At the PBE0-D3(BJ)/SMD//B3LYP-D4 level, the aqueous-phase reaction between H2O2 and SnH3(SiH3) forming H2O and SnH3(OSiH3) (1 M in pure H2O, no dissociation, no explicit solvent waters) (remark: checked against only a few measurements) shows a free energy of reaction ΔGr (T = 25 °C) of -398.8 kJ mol⁻¹.
According to rev-vdW-DF2, an ordered monolayer of the sulfonic acid C6H6O3S (R-SO3H → RSO3* + ½ H2, R = phenyl) on bare W(110) (4.72 molecules per nm², 2 per cell) has an avg. no. of bonds to substrate of 3 per molecule and an average length of the bonds between the molecule's oxygen and surface tungsten of 2.23 Å.
At the transition-state theory on r2SCAN+rVV10 level, the reaction HfCl4 → HfCl3* + Cl* at a full inhibitor layer of butylamine (bound by BuNH2 + OH* → C4H10N* + H2O; 4.2 per nm²), less one molecule per cell, on a-HfO2 with a surface OH coverage of 6.7 per nm² (supercell area 1.19 nm², p_gas = 10 Pa) (remark: not checked against measurements; an unconfirmed saddle; one patch of a glass that a learned potential made; with estimated vibrations) shows a log₁₀ of the Arrhenius prefactor for the surface reaction starting from the adsorbed state, in s⁻¹, at 250 °C of 11.7 and a log10 of the first-order rate constant for reaction of the adsorbed species, in s⁻¹, at 250 °C of 8.8.
At the r2SCAN level, a Ga atom (bonded to 4 O; 3.32 Å from the defect) at interstitial H (charge +1; as a hydroxyl; nearest metals Ga at 2.4 Å, In at 2.6 Å, Zn at 2.8 Å, Ga at 3.2 Å and Zn at 3.3 Å) in underdense amorphous InGaZnO4 of density 4.75 g/cm³ (remark: not checked against measurements; a learned potential made the glass; without the cell's charged background, about 0.2 eV higher per unit of positive charge; with the core hole its sign may differ) shows an initial-state Ga 1s core-level binding energy shift relative to the Ga average in the defect-free film of 0.35 eV and a Ga 1s binding energy shift in the initial-state approximation, relative to the same atom without the defect of 0.37 eV.
According to ωB97M-V/SMD//B3LYP-D4 with no outer waters, [Zr(C2H5O2)(OH)3(H2O)](aq) (distorted octahedral, singlet, ligand bound by 1 alcohol O and 1 alcohol OH, protonated at coordinated alcohol O; ligand, in any protonation state: ethylene glycol) has a Wiberg bond order from Zr to the ligand's alcohol O of 0.73, a Wiberg bond order from Zr to the ligand's alcohol OH of 0.27, a Zr–OH Wiberg bond index (min) of 0.78, a WBI_max(Zr–OH) of 0.82 and a Zr–OH₂ bond order (Wiberg) of 0.25.
According to r2SCAN+rVV10, a free-standing (110) film of 6 cation layers cut from tetragonal (P42/nmc) ZrO2 (indexed on a 3.6 × 3.6 × 5.2 Å cell, with 4 H2O taken up on each face per 26 Å² cell) (remark: the same calculation in HSE06 missed its lab check; some molecules are loosely bound and turn easily; sensitive to the arrangement of H; the k-mesh can miss a band edge) has an ionization energy (IE) from the bulk VBM to the mean vacuum level of the two faces of 6.71 eV.
At the rev-vdW-DF2 level, N(CH3)2 adsorbed on Mo(110) (remark: this method missed its lab check) shows a formation energy w.r.t. CH4(g) + NH3(g) + H2(g) of 0.54 eV.
At the optB88-vdW//rev-vdW-DF2 level, BH2 on F-precovered Ir(111) (13.6 F/nm²) (periodic surface cell of 1.03 square nanometres) (remark: the same calculation in rev-vdW-DF2 missed its lab check on clean surfaces) shows a formation energy referenced to gas-phase BH3 and H2 of -0.66 eV and an adsorption energy difference from the bare surface (positive if weaker) of 1.37 eV.